Crystal; Space group; Method; Result
hexagonal Cl4H2LaY; P-6m2; r²SCAN+rVV10; electron mass (in the ab plane) 3.4 m_e
Sn2SeS3; P-1; r²SCAN+rVV10; "electron mass (along [01−1]) 0.31 m_e; electron mass (at 8° from [011]) 0.38 m_e; electron mass (at 8° from the normal to the bc plane) 0.59 m_e"
orthorhombic BiInS3; Ama2; r²SCAN+rVV10; "electron mass (along a) 0.23 m_e; electron mass (along b) 0.35 m_e; electron mass (along c) 0.82 m_e"
monoclinic O6SnSr2V; P21/c; r²SCAN+U; "electron mass (along b) 2.4 m_e; electron mass (along a) 2.9 m_e; electron mass (normal to the ab plane) 15 m_e"
monoclinic InO9V3; C2/c; r²SCAN; "electron mass (at 9° from c) 3.0 m_e; electron mass (at 9° from the normal to the bc plane) 4.7 m_e; electron mass (along b) 5.7 m_e"
BaFe2O4; P6322; r²SCAN+U; "electron mass (in the ab plane) 24 m_e; electron mass (along c) 6.0 m_e"
Li6OF4; Cmcm; r²SCAN; "electron mass (along b) 0.76 m_e; electron mass (along a) 1.0 m_e; electron mass (along c) 1.8 m_e"
rhombohedral Cl6HgTl2Zr; R3; r²SCAN+rVV10; "electron mass (in the ab plane) 5.2 m_e; electron mass (along c) 11 m_e"
tetragonal Ca2Ge7O16; P-4b2; r²SCAN; "electron mass (in the ab plane) 0.40 m_e; electron mass (along c) 0.39 m_e"
triclinic C12H9ClN2O4; P-1; r²SCAN+rVV10; "electron mass (at 2° from a) 0.87 m_e; electron mass (at 21° from [01−1]) 9.2 m_e; electron mass (at 13° from [1−1−1]) 17 m_e"
trigonal Cs2IrO6Pd; P-3m1; r²SCAN; "electron mass (in the ab plane) 11 m_e; electron mass (along c) 21 m_e"
PtCrTaO6; P42nm; r²SCAN+U; "electron mass (in the ab plane) 0.88 m_e; electron mass (along c) 1.1 m_e"
monoclinic BiK3Ni2O6; C2/m; r²SCAN+U; "electron mass (at 9° from a) 0.54 m_e; electron mass (along b) 0.58 m_e; electron mass (at 9° from the normal to the ab plane) 0.74 m_e"
rhombohedral Bi3S8Tl3U; R-3m; r²SCAN+rVV10; "electron mass (in the ab plane) 0.25 m_e; electron mass (along c) 0.22 m_e"
Ba2SrTe3; Immm; r²SCAN+rVV10; "electron mass (along a) 0.37 m_e; electron mass (along c) 0.38 m_e; electron mass (along b) 0.40 m_e"
trigonal Cl6RhTlV; P312; r²SCAN+U+rVV10; "electron mass (in the ab plane) 3.4 m_e; electron mass (along c) 1.4 m_e"